compound	symmetry	case	method	remark	result
the reaction (CH3)2NNH2* → CH3N(CH2)NH2* + H* on Rh(111) precovered with 6.0 Cl per nm²	-	1.01 nm² cell	harmonic transition-state theory on optB88-vdW//rev-vdW-DF2	the same calculation in rev-vdW-DF2 missed its lab check on clean surfaces' barriers; any barrier to entering the layer is left out; may be too fast, as any rise to the separated fragments isn't counted	log10 of the reactive sticking probability at 300 °C, assuming no blocking by the layer 0.0
MgZn₇Se₈	F4̄3m	Bᵢ defect, an ordered alloy	hybrid DFT (HSE06)	the guest may have taken a host atom's site	d_NN(B–Se) at q = +3 2.09 Å
monoclinic ZrO2	P21/c	Ir on Zr's site, charge -2, spin 1/2, about C1 symmetry, nucleus: Zr with 7 O at 2.05 to 2.22 Å, 3.58 Å from the atom with the most spin	hybrid DFT (HSE06)	hardly checked against measurements for such a metal; this charge is never the stable one; the isotropic part is numerically unsure by about 3 MHz; the isotropic part lacks core polarization	a_iso(⁹¹Zr) -4.87 MHz
α-cristobalite SiO2(101) with 4.9 single silanols per nm²	-	V atom (in Cl3HOV; bonded to O and 3 Cl, and to O of the surface) of the adsorbed product of the step O-H* + VOCl3 → O-VCl3(OH)*, coverage 0.61 per nm²	r2SCAN ΔSCF on r2SCAN+rVV10 geometries	not checked against measurements; the product may have lower forms; less sure, as electrons probably drifted into a level that the hole pulls down; less sure for a transition metal in a compound	shift in vanadium 2p3/2 binding energy from that of vanadium bonded to O and 3 Cl in VOCl₃ vapour -0.51 eV; ΔE_FS(V 2p3/2) relative to V bonded to O and 3 Cl in gaseous VOCl₃ -1.37 eV
amorphous phase of In-Ga-Zn-O with 5:1:3 cation stoichiometry	-	Zn atom (bonded to 4 O; 2.98 Å from the defect) at an O vacancy (charge +2; the missing O was bonded to 2 In and 2 Zn; nearest metals In at 2.1 Å, Zn at 2.4 Å, In at 2.5 Å, Zn at 2.7 Å and Zn at 2.9 Å)	LAK on r2SCAN geometries	such values missed their lab check; a learned potential made the glass; includes a lasting rearrangement of the glass	nuclear quadrupole coupling constant C_Q of ⁶⁷Zn -19.0 MHz
amorphous Ga-Zn oxide (Ga:Zn = 1:1)	-	Ga atom (bonded to 4 O at 1.81 to 1.91 Å), defect-free, quenched sample 7	LAK on r2SCAN geometries	such values missed their lab check; a learned potential made the glass	nuclear quadrupole coupling constant C_Q of ⁷¹Ga 15.9 MHz
initially bare Cu(111), then modified (added O: 9.1 per nm²)	-	recoil ejection of Cu from the surface, kick along the outward normal to the Cu atom, which has 6 Cu-Cu and 2 Cu-O bonds to the surface and lies 0.75 Å below the highest atom, 0.66 nm² cell at 0 K	PBEsol on r2SCAN geometries	the same calculation in r2SCAN missed its lab check on differences between elements' cohesive energies	unrelaxed removal energy of neutral Cu (all atoms fixed) 5.63 eV
β-ZrF4(100) with one added ZrF4 unit	-	reaction Zr(CO)* + CO(g) → Zr(CO)2* at the added Zr atom (originally bonded to 6 F), 1.54 nm² cell	r2SCAN+rVV10	not checked against measurements	reaction energy of the ligand uptake step -0.44 eV
hydroxylated (1̄11)-oriented monoclinic HfO₂ surface with 2.3 × 10¹⁴ terminal and 2.3 × 10¹⁴ bridging OH per cm²	-	band of the bend of OH bonded to two Hf (the lower in wavenumber of 2 such; 2 modes per cell) at the reacting site after the step O-H* + MoOCl4 → O-MoOCl3* + HCl, 1.3 nm² cell	DFT-PBEsol	not checked against measurements; other bonds also changed, which the equation doesn't show; the product may have lower forms; less sure, as it couples to atoms that were held	absolute IR intensity A per cell (E-field perpendicular to the surface) 13 km/mol
the reaction TiI4* → TiI3* + I* on Si-terminated C54-TiSi2(111) precovered with 3.7 N(CH3)2 per nm²	-	1.36 nm² cell	harmonic transition-state theory on RPBE//rev-vdW-DF2	the surface itself rearranges; the layer rearranges into a higher form than its reference, and a lower one may exist; may be too fast, as any rise to the separated fragments isn't counted	decadic logarithm of the forward rate coefficient in s⁻¹ at 200 °C -24.8; decadic logarithm of the forward rate coefficient in s⁻¹ at 300 °C -18.4; decadic logarithm of the forward rate coefficient in s⁻¹ at 400 °C -14.0; log10 of the reactive sticking probability at 300 °C, assuming no blocking by the layer -36.5
wurtzite Al₀.₆₇Sc₀.₃₃N with 4.17% Mg and 4.17% Si on the cation sublattice	-	stress-free, one quasi-random Al28Sc16Si2Mg2N48 cell, uniform polarization reversal through the layered hexagonal structure	HSE06 on r2SCAN+rVV10 geometries	not checked against measurements	energy barrier for polarization reversal 82.0 meV per formula unit
amorphous phase of In-Ga-Zn-O with 2:1:3 cation stoichiometry	-	In atom (with a share of the trapped electrons; neighbours O at 2.10, 2.30, 2.30, 2.39 and 2.43 Å; nearest metal In at 2.73 Å; 1.76 Å from the defect) at an O vacancy with one H 2.2 Å away (charge -1; as H on metal; the missing O was bonded to 1 Ga and 2 Zn; the metals nearest to the vacant site are In at 1.6 Å, In at 1.8 Å, Ga at 2.5 Å, Zn at 2.6 Å and Zn at 3.2 Å)	LAK on r2SCAN geometries	such values missed their lab check, which had only other elements; a learned potential made the glass; the structure isn't a minimum in HSE06; metals trap two of the electrons, and in HSE06 such forms are almost never as stable as charge +1; includes a lasting rearrangement of the glass	indium-115 quadrupolar coupling C_Q -441 MHz; asymmetry parameter η of the electric field gradient tensor 0.26
one excess Ga atom in amorphous Si-rich silicon nitride (SiN) hydrogenated to 13 at.% H	-	mean over cells' lowest sites	DFT (r2SCAN)	not checked against measurements; the glass is a bond-switching model	(1+/0) level relative to the valence band maximum 1.71 eV
transition state in the aqueous oxidation of the Ge-H bond of GeH2(GeH3)-H (a cluster model of germanium) by H2O2 with F⁻	-	3 further explicit waters, etchant at 1 mol/L, its parts already together, one-step oxidation; at this point: Ge-O forms, H-O forms, Ge-H breaks, O-O breaks and H transfer	ωB97M-V/SMD//B3LYP-D4	probably too high, as this functional overestimates saddles with a long O-O bond	Wiberg bond order between the central Ge and the leaving H 0.59; IAO net charge q(Ge) of the central atom 0.34 e; IAO charge q(H) of the leaving atom 0.05 e; WBI(Ge–O, forming) 0.14
gaseous AlF3(PMe3)	-	name: trifluoro(trimethylphosphine)aluminium	CCSD(T)//ωB97X-D3(BJ)	not checked against measurements	vertical ionization energy 10.84 eV; adiabatic IE to a weakly bound cationic complex of fragments 9.10 eV
pristine (111) facet of Al	-	ordered monolayer of the phosphonic acid C12H24F3O3P (R-PO(OH)2 → RPO3H* + ½ H2, R = 12,12,12-trifluorododecyl), 4.15 molecules per nm², 2 per cell	rev-vdW-DF2	this kind of calculation missed its lab check	monolayer thickness (top atom of the uncoated surface to top atom of the molecules, excluding H) 15.9 Å
ScF₃(100) at its fivefold site	-	reaction Sc(NMe2)3* → Sc vacancy + Sc(NMe2)3(g) at a top Sc atom (originally bonded to 5 F), 1.62 nm² cell	HSE06-D3(BJ)//r2SCAN+rVV10	not checked against measurements; a state may be metastable; includes a rearrangement of the surface; the vacancy's form may be peculiar to r2SCAN+rVV10	E_des(etch product) 5.37 eV
Al diffusion along the coincidence interface of Cu(111) with Al-terminated α-Al2O3(0001)	-	matched at 13:4 surface cells, rotated by 13.9°, Al2O3 strained by -4.2% and -4.2%	DFT-PBEsol	the same calculation in r2SCAN missed its lab check; an idealized interface; the cell's two interfaces act on each other across the thin layer	ΔE_sub of Al relative to the most stable Al state there 0.09 eV; Al interstitial(cy) energy relative to the Al ground-state configuration there 0.90 eV
Ta₃N₅ glass	-	reaction Ta-N + HBr → Ta-Br + H-N of one molecule with one Ta-N bond, at one 1.9 Å bond picked for a low transition state, with the attacked Ta bonded to 6 N, and the leaving N to 2 Ta at an angle of 145° to the bond	PBE0-D3(BJ) on r2SCAN+rVV10 geometries	the same calculation in r2SCAN+rVV10 missed its lab check on reaction energies; a learned potential made the glass; other bonds change too; the search is unsure in glasses with a metal; the molecule splits at another bond first; the attacked bond doesn't fully break	ΔE_r with respect to the isolated gas molecule and the empty glass host (exothermic if < 0) -0.61 eV
gas-phase reaction Cu(nacnac)(NH3) → Cu(nacnac) + NH3	-	nacnac: N,N'-dimethyl-2,4-pentanediiminato	a collision-limit estimate on ωB97M-V//PBE0-D3(BJ)	not checked against measurements	log10 k_∞ (s⁻¹), upper bound, 200 °C 9.0; log10 k_∞ (s⁻¹), upper bound, 300 °C 10.4; log10 k_∞ (s⁻¹), upper bound, 400 °C 11.4
six-coordinate site of α-AlF₃(011̄2)	-	reaction Al(dmae)* + 2 F* → Al vacancy + AlF2(dmae)(g) (dmae = 2-dimethylaminoethoxide) at a top Al atom (originally bonded to 6 F), 1.92 nm² cell	RPBE//r2SCAN+rVV10	not checked against measurements	E_des(etch product) 2.27 eV
bare (100)-oriented MgO surface	-	recoil ejection of Mg from the surface, kick 25° from the outward normal at a random open azimuth to the Mg atom, which has 5 Mg-O bonds to the surface and lies 0.04 Å below the highest atom, 1.41 nm² cell at 0 K, one trajectory after a recoil of 16.2 eV	r2SCAN molecular dynamics	-	maximum restoring force on the Mg atom 4.80 eV/Å; displacement of Mg along the outward surface normal at the maximum restoring force 1.71 Å; outgoing angle θ_out measured from the normal as the Mg gets clear of the surface 58 °; lateral KE of the ejected Mg as it comes clear 1.38 eV; kinetic energy in the slab upon escape of the magnesium atom 1.41 eV; greatest atomic displacement in the substrate at the instant the recoiling Mg escapes 1.61 Å
amorphous indium-zinc oxide (5:1 In:Zn)	-	In atom (bonded to 6 O at 2.13 to 2.46 Å), defect-free, quenched sample 7	LAK on r2SCAN geometries	such values missed their lab check, which had only other elements; a learned potential made the glass	indium-115 quadrupolar coupling C_Q 187 MHz
bond cleavage in CH₃OH* yielding CH₂OH* and H* on the (101̄5) facet of Ru after preadsorption of 1.8 C5H4Et per nm²	-	1.69 nm² cell	RPBE//rev-vdW-DF2	the clean surface's cell may differ in width	transition-state destabilization relative to the clean surface, both energies referenced to the gas (positive = less stable) 0.52 eV
Al₂SbAs	P4̄m2	Ni_{Al} defect, an ordered alloy	r2SCAN+rVV10 with HSE06 band edges	a further charge may be stable; this method missed its lab check	highest stable charge state 1 e; lowest stable charge state q -1 e
Si–O bond scission in SiF₃-OSiH₃, a molecular model of SiO₂, via acidic hydrolysis with H₃O⁺ in water	-	no further explicit waters, etchant at 1 mol/L, associative path	ωB97M-V/C-PCM//B3LYP-D4	this method missed its lab check; with so few waters the separated reactants lie too high, so the etchant seems too reactive	first transition-state free energy with respect to infinitely separated reactants (silicon–oxygen bond formation and hydrogen transfer, 25 °C) 91.8 kJ/mol; G_rel of the intermediate (adduct, 25 °C, separated reactants as reference) 55.4 kJ/mol; G_rel of transition state 2 (H transfer and Si–O bond rupture, 25 °C, zero at the isolated reactants) 99.5 kJ/mol; free energy of the product complex with respect to the isolated reactants at 25 °C 40.0 kJ/mol
Ti	P6₃/mmc	Be impurity	PBEsol on r2SCAN geometries	the same calculation in r2SCAN missed its lab check on differences between solutes	equilibrium activation energy for diffusion by the vacancy mechanism, relative to its most stable site 3.19 eV
WSi₂	I4/mmm	diffusion of interstitial nitrogen, in the fastest direction, within the (001) plane, under 1 bar each of NH3 and H2, as if the solution stayed dilute and no compound formed	r2SCAN + harmonic transition-state theory	not checked against measurements	base-10 logarithm of the permeability in atoms per meter per second at 100 °C -41.4; base-10 logarithm of the permeability in atoms per meter per second at 400 °C -12.5; base-10 logarithm of the permeability in atoms per meter per second at 800 °C 1.1
amorphous indium-zinc oxide (2:1 In:Zn)	-	O atom (bonded to 4 In and 1 Zn at 2.08 to 2.43 Å), defect-free, quenched sample 4	r2SCAN with semicore states	such values missed their lab check; a learned potential made the glass; the sign means little, as η is near 1	¹⁷O quadrupolar coupling constant C_Q 1.84 MHz
unsupported (0001) film of hexagonal (P-3m1) La₂O₃, 4 cation layers thick	-	indexed on a 3.9 × 3.9 × 6.1 Å cell, 2×2 cell, with 3 × (O replaced by NH) on each face per 53 Å² cell	r2SCAN+rVV10	not checked against measurements	average metal–NH bond length of surface μ_3-NH 2.44 Å; average net charge from Bader analysis of surface NH attached to 3 metal centers -1.29 e; mean bond length of surface oxygen with 3 cation neighbours 2.34 Å; average Bader charge of surface O_3c -1.38 e
4H-SiC	P63mc	Ti on Si's site next to interstitial F, 4H polytype, charge 0, spin 1/2, on the quasi-cubic site of Si, about Cs symmetry, nucleus: Ti with 1 F at 1.87 Å, 4 C at 1.99 to 2.20 Å and 3 Si at 2.53 to 2.58 Å, part of the defect and with the most spin	DD-PBE0 on HSE06 geometries	transition-metal guests' couplings missed their lab check; this charge is never the stable one; much of the isotropic part may be the PAW potential's error; the orbital term is left out, and may be large	⁴⁷Ti isotropic hyperfine coupling constant 24.8 MHz
clean α-Al₂O₃(11̄02) surface	-	intact adsorbed aniline, coverage 0.82 per nm²	r2SCAN on r2SCAN+rVV10 geometries	-	adsorption-induced vacuum level shift ΔE_vac (relative to the surface without adsorbate) -0.77 eV